Calculated properties

At the scalar-relativistic r2SCAN level, a neutral Sr atom interacting with a second neutral Sr atom in vacuum (minimum-energy electronic state among those found) shows an energy of the next electron configuration found above the lowest (3 Å apart) of 0.10 eV, an energy of the next electron configuration found above the lowest (3.25 Å apart) of 0.41 eV, an energy of the next electron configuration found above the lowest (3.5 Å apart) of 0.14 eV, an energy of the next electron configuration found above the lowest (3.75 Å apart) of 0.15 eV and an energy of the next electron configuration found above the lowest (4 Å apart) of 0.39 eV.